Computed values

r²SCAN predicts that Fe₅Cr₂SiB₂ (P4/mbm) has a nearest neighbours (Fe–B) of 2.02 Å, a nearest neighbours (Fe–Si) of 2.33 Å and a nearest neighbours (Cr–B) of 2.43 Å. r²SCAN+rVV10 gives C₇H₆F₂ (P2₁/c) a nearest neighbours (C–H) of 1.08 Å, a nearest neighbours (C–F) of 1.38 Å and a nearest neighbours (C–C) of 1.39 Å. r²SCAN predicts that CaCu2GeSe4 (I-42m) has a nearest neighbours (Ge–Se) of 2.38 Å, a nearest neighbours (Cu–Se) of 2.45 Å and a nearest neighbours (Ca–Se) of 2.85 Å. r²SCAN gives Au₃PtPdBa (P6̄m2) a nearest neighbours (Pd–Au) of 2.78 Å, a nearest neighbours (Pt–Au) of 2.78 Å and a nearest neighbours (Ba–Pd) of 3.28 Å.